Simulation summary

When an ordered monolayer of the thiol C12H26S (R-SH → RS* + ½ H2, R = dodecyl) on bare Cu(111) is calculated with r2SCAN+rVV10 on rev-vdW-DF2 geometries (remark: not checked against measurements; without the metal adatoms that real thiolates bind; a small difference, which magnifies errors), the reaction energy per additional molecule as coverage goes from 3.64 to 4.55 nm⁻² (negative if favourable) is -1.8 eV and the reaction energy per additional molecule as coverage goes from 4.55 to 5.21 nm⁻² (negative if favourable) is -2.7 eV.

When the gas-phase reaction SiCl2F2 → SiClF2 + Cl is calculated with a collision-limit estimate on ωB97M-V//PBE0-D3(BJ) with Lindemann falloff (remark: not checked against measurements), the log10 of the upper limit to the rate constant in s⁻¹ at 300 °C in 100 Pa of N2 is -27.7.

We ran r2SCAN+rVV10//rev-vdW-DF2 on splitting of chemisorbed CH3NH into adsorbed CH3N and a hydrogen adatom on Al-terminated Al3Ti(110) (remark: the same calculation in rev-vdW-DF2 missed its lab check) and found that its activation energy from the adsorbed reactant is 0.93 eV.

We ran LAK on r2SCAN geometries on an In atom (bonded to 5 O; to 6 O without the defect; 3.52 Å from the defect) at an O vacancy (charge 0; the missing O was bonded to 1 Ga and 2 Zn; nearest metals Ga at 1.4 Å, Zn at 1.6 Å, Zn at 2.4 Å, Zn at 3.2 Å and In at 3.5 Å) in amorphous InGaZnO4 with a low mass density of 5.24 g cm⁻³ (remark: such values missed their lab check, which had only other elements; a learned potential made the glass) and found that its nuclear quadrupole interaction constant C_Q(¹¹⁵In) is -205 MHz.

We ran PBE0-D3(BJ)/SMD//B3LYP-D4 with 12 explicit outer waters on the aqueous equilibrium [In(NH3)(H2O)5]³⁺ + NH3 ⇌ [In(NH3)2(H2O)4]³⁺ + H2O (remark: the same calculation in ωB97M-V/SMD missed its lab check; the method's mean absolute error on like measurements is 2.2 log units) and found that its log10 of the stability constant at 25 °C is 2.7.

We ran r2SCAN ΔSCF on r2SCAN+rVV10 geometries on a C atom (in C6H17HfN2O2; bonded to 3 H and N; one of 2 alike) of the adsorbed product of the step O-Hf(NEtMe)3* + H2O2 → O-Hf(NEtMe)2(OOH)* + HNEtMe (earlier: Hf(NEtMe)4 binds at O-H and loses NEtMe as HNEtMe) on α-cristobalite SiO2(101) with 4.9 single silanols per nm² (coverage 0.61 per nm²) (remark: not checked against measurements; the product may have lower forms) and found that its C 1s BE shift with respect to C attached to 3 H and one N in gas-phase tetrakis(ethylmethylamino)hafnium is -0.12 eV, its carbon 1s chemical shift (initial-state part only) vs. C bonded to 3 H and N in gas-phase tetrakis(ethylmethylamino)hafnium is 0.20 eV and its relaxation contribution to the C 1s chemical shift, referenced to C bonded to 3 H and one N in the free Hf(NEtMe)4 molecule is -0.32 eV.

When Sc-doped 180° (100) domain wall (Sc on the Hf site) in the polar orthorhombic Pca2_1 phase of HfO2 (tetragonal mode preserved across the wall, polar layers in registry, charge state -1, defect at (0, 0, 0) in the nonpolar parent cell, one defect per 51 Å² of wall) is calculated with PBEsol on r2SCAN+rVV10 geometries (remark: not checked against measurements; uncorrected for its images' field, which can attract the wall), the magnitude of ΔE between the domains on either side of the wall is 0.003 eV.

We ran optB88-vdW//rev-vdW-DF2 on the reaction MoO2Br2* + B* → MoO2Br* + BBr* on Mo(111) (remark: the same calculation in rev-vdW-DF2 missed its lab check; only an estimate, as no saddle converged; a reactant or product has no intact minimum) and found that its activation barrier with respect to the separately adsorbed reactants is 0.88 eV.

When randomly placed Ru atoms on Al sites in RuAl in Pm-3m (6.1 per 100 lattice sites, or 12% of the Al sites, atoms at rest, averaged over directions) is calculated with PBEsol + Kubo-Greenwood (remark: not checked against measurements; run without spin, though such a defect may be magnetic), the residual resistivity ρ_0 is 53.0 μΩ-cm and the ρ_res/c (c = defect concentration) is 8.6 μΩ cm per % of sites.

When gaseous RuCp(CO)2 (name: dicarbonyl(cyclopentadienyl)ruthenium) is calculated with binary-encounter-Bethe (BEB) theory on Hartree-Fock orbitals with an ωB97M-V threshold (remark: not checked against measurements; Hartree-Fock's electronic state may differ from DFT's), the peak electron-impact total ionization cross section (TICS) is 20.3 Å² and the E(σ_max) for electron-impact ionization is 82 eV.

When RuO4 adsorbed on a full inhibitor layer of 2,2,6,6-tetramethyl-3,5-heptanedione (enol) (bound by Hthd → C11H19O2* + ½ H2; 1.9 per nm²), less one molecule per cell, on bare (0001) face of ruthenium (1.57 nm² of surface per supercell) is calculated with rev-vdW-DF2//r2SCAN+rVV10 (remark: not checked against measurements; the adsorbed precursor has a lower state, perhaps behind a barrier), the non-dissociative adsorption energy (negative if bound) is -4.32 eV.

When the gas-phase dissociation MeCp → C6H6 (SMILES CC1=CC=C[C]1) + H (parent molecule: methylcyclopentadienyl radical) is calculated with r2SCAN-D4//ωB97X-D3(BJ) (remark: not checked against measurements), the BDE(0 K) is 4.69 eV.

We ran rev-vdW-DF2 on WHOCl3 adsorbed on W(110) (remark: some starts fell apart, so it may be short-lived) and found that its net QTAIM charge on the adsorbate is -1.77 e, its work-function difference between the surface with and without the adsorbate, one adsorbate per 1.14 nm² is 0.37 eV and its highest unscaled harmonic adsorbate frequency ω_max is 1456 cm^-1.

When iron interstitial at the extrinsic Frank partial in Si in Fd-3m, cubic (Burgers vector 1/3⟨111⟩, line along ⟨110⟩, fault plane (111), core structure: 5/7 ring, with every atom fourfold, one defect per 15.4 Å of line) is calculated with r²SCAN (remark: an electronic state is unsure), the shortest interatomic distance from Fe in the bulk crystal (charge state +1) is 2.41 angstrom, the Lowdin charge of Fe, bulk defect in charge state +1 is 0.77 e and the m_Hirshfeld(Fe) in the bulk, q = +1 is 2.46 μB.

We ran r2SCAN on HSE06 geometries on O on P's site in zinc-blende GaP in F-43m (charge 0, spin 1/2, about C3v symmetry, nucleus: P with 4 Ga at 2.36 to 2.38 Å, 8.03 Å from the atom with the most spin, mean of 6 alike) and found that its N↑ − N↓ in the atom's Voronoi cell is 0.003 electrons.

When the reactant adduct in the vapor-phase ligand-exchange step Ir(CH2CHCH2)(CO)3 + Al(CH3)3 → Ir(CH3)(CO)3 + Al(CH2CHCH2)(CH3)2 (singlet state) is calculated with ωB97X-D3(BJ), the aluminum–carbon distance for the bond that the reaction forms is 3.08 angstrom and the Al-C MBO (bond formed on reaction) is 0.00.